Calculated properties

Crystal; Space group; Case; Method; Remark; Result
perfect crystal of fcc Cu; -; normal tension on (335) at 0 K, lateral lattice clamped, no shear, smallest repeating cell (slip-free); DFT (PBEsol); not checked against measurements; ideal tensile strength (the highest normal stress) 24.6 GPa
near-interface N_O plus H in an a-HfO2/a-In3GaZn2O8 stack; -; 2.6 Å from interface 1 on the amorphous In3GaZn2O8 side; hybrid DFT (HSE06); "one site in one model; the passivant doesn't stay bonded at the defect"; "net spin moment (charge state +3) 1 μB; largest Hirshfeld spin of one atom, on N (charge state +3) 0.62 μB"
sapphire (aluminum oxide); -; diffusion of interstitial Hf, path: the lowest for long-range travel along one line, charge +2; hybrid DFT (HSE06); not checked against measurements; "lowest principal value of the saddle's elastic dipole less the ground state's orientation average (positive if it expands the crystal) -12.4 eV; middle principal value of the saddle's elastic dipole less the ground state's orientation average (positive if it expands the crystal) 1.8 eV; highest principal value of the saddle's elastic dipole less the ground state's orientation average (positive if it expands the crystal) 13.7 eV"
cubic SrTiO3 (Pm-3m) with a 2.08% H fraction on the O sublattice (1.0×10²¹ cm⁻³); -; periodically repeated neutral dopants, lattice constants fixed at the undoped r2SCAN values, no SOC; LAK on r2SCAN geometries; the same calculation in HSE06 missed its lab check; "optical effective mass (undoped host with as many electrons in rigid bands) 0.769 m_e; unscreened plasma energy (undoped host with as many electrons in rigid bands) 1.37 eV"
O vacancy with one extra N atom near the interface between (001)-oriented bixbyite In2O3 and an amorphous Al2O3 overlayer; -; in bixbyite In2O3, 4.7 Å from interface 1; hybrid DFT (HSE06); "one site in one model; a metastable level; the defect moves or rebonds away from this site; includes a wider rearrangement of the stack; this method missed its lab check"; transition level above valence band of bixbyite In2O3 (+4/+3) 1.67 eV
amorphous InGaZnO4 with 6.9 OH per nm²; -; Si atom (bonded to 2 H and 2 N, and to O of the surface) of intact adsorbed SiH2(NHtBu)2, coverage 0.43 per nm²; r2SCAN ΔSCF on r2SCAN+rVV10 geometries; "its lab check passed, but had no case like this; one small patch, and a learned potential made the glass; the surface is metastable, as it has a lower form; a bond of the surface opens"; core-level Si 2p3/2 binding energy (from the vacuum level of the adsorbate-free surface, calibrated to one measured line) 105.47 eV
amorphous gallium zinc oxide with an atomic Ga:Zn ratio of 1:5; -; "Zn atom (bonded to 4 O; 3.20 Å from the defect) at an O vacancy with one H 2.6 Å away (charge -1; as H on metal; the missing O was bonded to 1 Ga and 2 Zn; the metals nearest to the vacant site are Zn at 1.4 Å, Zn at 1.5 Å, Zn at 1.8 Å, Ga at 2.5 Å and Zn at 2.9 Å)"; DFT (r2SCAN); "such values missed their lab check; a learned potential made the glass; it may ionize in a larger cell; metals trap two of the electrons, and in HSE06 such forms are almost never as stable as charge +1"; "quadrupole coupling C_Q of ⁶⁷Zn 9.7 MHz; field-gradient asymmetry η 0.26"
initially clean buckled-dimer Si(100)-p(2×2) with 10.2 Cl atoms added per nm²; -; one impact of a neutral 35 eV Ar atom, normal incidence, aimed 0.1 Å from the highest Si atom, on a line passing 1.85 Å from an Cl 1.0 Å above the top and 0.10 Å from an Si at the top, slab at 0 K, depths below the host's highest atom, negative above it; r2SCAN molecular dynamics; one trajectory, not a mean; "distance from the projectile to its nearest atom (at 1 fs) 3.67 Å; distance from the projectile to its nearest atom (at 6 fs) 3.12 Å; distance from the projectile to its nearest atom (at 11 fs) 2.63 Å; distance from the projectile to its nearest atom (at 16.2 fs) 2.25 Å; distance from the projectile to its nearest atom (at 22 fs) 1.67 Å; distance from the projectile to its nearest atom (at 26.4 fs) 1.49 Å"
silicon (space group Fd-3m) substitutionally doped with selenium to 3.9×10²⁰ atoms/cm³ (0.781 atomic percent); -; periodically repeated neutral dopants, lattice constants fixed at the undoped r2SCAN values, no SOC; HSE06 on r2SCAN geometries; "not checked against measurements; its carriers are neither clearly free nor bound"; calculated gap between the doped cell's filled and empty bands (at the sampled k-points) 0.157 eV
reaction Ru(cod)(CO)3* → Ru(cod)(CO)2* + CO* on Ru(0001) precovered with 7.5 CO per nm²; -; 1.59 nm² cell, cod: 1,5-cyclooctadiene; rev-vdW-DF2; -; "Ru-O distance in the transition state (breaking bond) 2.71 Å; magnitude of the transition state's imaginary frequency (rigid slab) 70 cm-1; net Bader charge on the adsorbate in the transition state -0.65 e; zero-point correction to the forward barrier 0.01 eV"
gas-phase abstraction reaction (EtCp)Rh(CO)2 + NH2 → Rh(cyclo[C(CH2CH2)CHCHCHCH])(CO)2 + NH3; -; -; r2SCAN-D4//ωB97X-D3(BJ); the same calculation in ωB97M-V missed its lab check on transition metals' reaction enthalpies; reaction enthalpy at 298 K -27.6 kJ/mol
N-terminated ε-TaN(10-11) slab with H in a subsurface interstitial position; -; 1.2 H nm⁻², minimum-energy subsurface site no deeper than 2.15 Å; RPBE on rescaled rev-vdW-DF2 geometries; the same calculation in rev-vdW-DF2 missed its lab check on pure metals; "absorption energy (H taken from gaseous ½ H2, negative if exothermic) 0.56 eV; energy relative to H on the surface 1.36 eV"
ordered In0.5Al0.5P; P-4m2; Al-site Mo, μ_i = μ_i(pure element) for every species; rev-vdW-DF2 with HSE06 band edges; not checked against measurements; "formation energy with Fermi level in mid gap 3.03 eV; most stable charge with Fermi level in mid gap 0.00 e"
hexagonal lanthana; P-3m1; Si–H complex (Si(La)–H(i)), charge +1, spin 1/2, about C1 symmetry, nucleus: La with 7 O at 2.32 to 2.86 Å, 3.79 Å from the atom with the most spin; PBEsol on HSE06 geometries; "hardly checked against measurements for such a metal; this charge is never the stable one; probably depends on the cell's size; the orbital term is left out, and may be large; the isotropic part lacks core polarization"; "isotropic ¹³⁹La hyperfine coupling a 85.1 MHz; axial ¹³⁹La hyperfine coupling b (A∥ = a + 2b) 5.55 MHz"
amorphous Ga2O3 (a-Ga2O3); -; "O atom (bonded to 3 Ga; 3.68 Å from the defect) at an O vacancy (charge +2; the missing O was bonded to 3 Ga; nearest metals Ga at 1.4 Å, Ga at 2.0 Å, Ga at 2.3 Å, Ga at 2.7 Å and Ga at 3.3 Å)"; DFT (r2SCAN); "such values missed their lab check; a learned potential made the glass"; "quadrupole coupling C_Q of ¹⁷O 5.58 MHz; field-gradient asymmetry η 0.22"
cubic Sc2O3; Ia-3; Al on Sc's site, on the Sc site with 6 O neighbours at a mean 2.12 Å, net spin 1 μB at charge +1 and 0 μB at charge 0, in a metastable form at charge +1; hybrid DFT (HSE06); "from an extrapolated curve; such barriers missed their lab check, and real ones can be far lower"; "classical capture barrier from the configuration-coordinate curves (hole capture at charge 0) 0.14 eV; Marcus capture barrier (hole capture at charge 0) 0.16 eV"
the aqueous cleavage of the Si-O bond of Si(OH)2F-OSiH3 (a cluster model of SiO2) by water (helped by H3PO4); -; 3 further explicit waters, etchant at 1 mol/L, associative path; PBE0-D3(BJ)/SMD//B3LYP-D4; this method missed its lab check; Gibbs energy of the reactant complex relative to the separated reactants (25 °C) 9.1 kJ/mol
borosilicate glass (BSG) with 4 B atoms per 15 Si atoms (Si30B8O72 cell); -; reaction Si-O + HCl → Si-Cl + H-O of one molecule with one Si-O bond, local geometry of one 1.62 Å bond selected for an energetically low transition state: target Si linked to 4 O, outgoing O to 1 B and 1 Si at 136° relative to the reacting bond; r2SCAN+rVV10; "the glass is a bond-switching model; rough, as the saddle's unstable mode wasn't resolved"; zero-point correction to the transition-state energy (relative to the free gas and the empty glass) 0.13 eV
the aqueous conversion of [NbO(C2H3O2)(OH)2(H2O)2] (distorted octahedral, singlet, ligand bound by 1 carboxyl O) to [NbO(C2H3O2)(OH)2(H2O)] (octahedral, singlet, ligand bound by 2 carboxyl O); -; "balanced by liquid water; ligand, in any protonation state: acetate"; ωB97M-V/SMD//B3LYP-D4 with no outer waters; not checked against measurements; standard Gibbs energy change at 25 °C -8.2 kJ/mol
non-polar orthorhombic (Pbcn) Hf0.5Zr0.5O2; -; clamped to the polar phase's (101) plane at +3% biaxial strain, in its own lowest orientation, one quasi-random Hf16Zr16O64 cell; r2SCAN+rVV10; -; "volume per cation site 36.50 Å³; mean in-plane stress (positive if tensile) -0.9 GPa"
initially bare Au(100), after adsorbing 8.9 S per nm²; -; reaction S(g) → S(surface), 1.34 nm² cell; r2SCAN+rVV10; "this method missed its lab check; a rebuilt layer, which a real surface needn't reach"; mean reaction energy (from zero up to this coverage) -3.48 eV
pristine Cu2O (111) facet; -; "Si atom (in C8H21N2Si; bonded to H and 2 N, and to O and Cu of the surface) of reacted SiH2(NEt2)2 (split into C8H21N2Si (on Cu and O) and H (on Cu)), θ = 0.81 nm⁻²"; r2SCAN+rVV10; "another termination may be more stable; the surface is metastable, as it has a lower form; includes a rearrangement of the slab; other products may be lower"; "bond length Si-H 1.53 Å; shortest bond length Si-N 1.70 Å; longest bond length Si-N 1.81 Å; bond length Si-O (to the surface) 1.62 Å; bond length Si-Cu (to the surface) 2.70 Å; height above the adsorbate-free surface's top heavy atom 1.3 Å"
rhombohedral molybdenum disulphide; -; S-site Bi, substitutional site 3a, coordination number 3 with Mo ligands, mean bond length at the site 2.40 Å; DD-RSH-CAM + a hydrogenic model with r2SCAN's band mass; "not converged with the cell's size; spin-orbit coupling matters here, and is left out; this method missed its lab check"; "transition level above valence band (0/-1) 0.08 eV; transition level below conduction band (0/-1) 1.24 eV"
bare Ir(111); -; "band of the antisymmetric C-H stretch of CH3 bonded to Al and Ir (the higher in wavenumber of 2 such; one mode per cell) at the reacting site before the step Cl* + AlMe2* → AlMe2Cl (earlier: AlMe2Cl monomer dissociates at its bond to Cl), 1.0 nm² cell"; rev-vdW-DF2; -; mean length of the stretching bonds 1.102 Å
amorphous gallium zinc oxide with an atomic Ga:Zn ratio of 5:1; -; Ga atom (bonded to 4 O at 1.81 to 1.93 Å), quenched, defect-free, sample ID 3; DFT (r2SCAN); "such values missed their lab check; a learned potential made the glass; the sign means little, as η is near 1"; "quadrupole coupling C_Q of ⁷¹Ga 20.2 MHz; field-gradient asymmetry η 0.94"
SiH2Cl2* → SiH2Cl* + Cl* on Si-terminated NbSi2(10-12) with 13.7 Si/nm² preadsorbed; -; cell cross-section 1.53 nm^2; optB88-vdW//rev-vdW-DF2; "the same calculation in rev-vdW-DF2 missed its lab check on clean surfaces' barriers; the layer has a lower arrangement that the search missed"; "activation barrier from the adsorbed reactant 0.66 eV; energy of the transition state relative to the gas-phase reactant 0.12 eV"
amorphous indium gallium oxide with an atomic In:Ga ratio of 1:1; -; O atom (bonded to 1 In and 2 Ga at 1.85 to 2.08 Å), quenched, defect-free, sample ID 5; HSE06 on r2SCAN geometries; "such values missed their lab check; a learned potential made the glass"; quadrupole coupling C_Q of ¹⁷O 4.09 MHz
amorphous mixed oxide of indium, gallium and zinc in the atomic proportions 2:3:1; -; "Ga atom (bonded to 4 O; to 5 O without the defect; 2.58 Å from the defect) at an O vacancy with one H 2.0 Å away (charge -1; as H on metal; the missing O was bonded to 1 In and 2 Ga; the metals nearest to the vacant site are In at 1.5 Å, Ga at 2.0 Å, Ga at 2.6 Å, Zn at 3.3 Å and Ga at 3.4 Å)"; LAK on r2SCAN geometries; "such values missed their lab check; a learned potential made the glass; it may ionize in a larger cell; metals trap two of the electrons, and in HSE06 such forms are almost never as stable as charge +1"; quadrupole coupling C_Q of ⁷¹Ga 16.4 MHz
Rh(CH2CHCH2)(CO)2_ad on the RhAl(110) facet terminated by both Al and Rh and already bearing Al(CH3) at a surface density of 4.0 nm⁻²; -; cell cross-section 1.01 nm^2; rev-vdW-DF2; "this method missed its lab check on clean surfaces; an adsorbed state may be short-lived"; "adsorption energy (negative if bound) -2.54 eV; change in adsorption energy from the clean surface (positive if weaker) 0.42 eV"
amorphous indium gallium oxide with an atomic In:Ga ratio of 1:2; -; "H atom (of a hydroxyl; nearest O at 0.984 and 1.83 Å; its O has Ga at 1.89 Å (which has 5 O), Ga at 1.94 Å (4 O)) at an O vacancy holding two H (charge +2; as one H on metal and a hydroxyl; the missing O was bonded to 3 Ga; nearest metals Ga at 2.0 Å, Ga at 2.1 Å, Ga at 2.3 Å, Ga at 2.8 Å and Ga at 3.1 Å)"; LAK on r2SCAN geometries; "such values missed their lab check, which had only other elements; a learned potential made the glass"; "quadrupole coupling C_Q of ²H 0.235 MHz; field-gradient asymmetry η 0.11"
α-quartz GeO2; P3121; Si on Ge's site, charge 0, C2 symmetry, local vibrational mode: the highest of 10; DFT (r2SCAN); "its lab check passed, but had no case like this; may lie within the host's longitudinal optical band"; isotope shift of the harmonic wavenumber (³⁰Si in place of ²⁸Si at the defect's Si) -8.1 cm-1
reaction in which two HF molecules split the Si–C bond of Si(OH)2F–CH3 (a cluster model of a low-dielectric-constant organosilicate) in water; -; 3 additional explicit water molecules, 1 M preassociated etchant, associative pathway; LC-ωPBE-D3(BJ)/SMD//B3LYP-D4; this method missed its lab check; Gibbs energy of the product complex relative to the separated reactants (25 °C) -75.1 kJ/mol